When a Nb–Lu defect pair (Nb_Hf–Lu_Hf) in m-HfO2 (charge +1, spin 1/2, about C1 symmetry, nucleus: Nb with 7 O at 1.89 to 2.25 Å, part of the defect, 3.7 Å from the atom with the most spin) is calculated with PBEsol on HSE06 geometries (remark: not checked against measurements; the sign means little, as η is near 1), the eQV_zz/h of the ⁹³Nb nucleus is -66.0 MHz.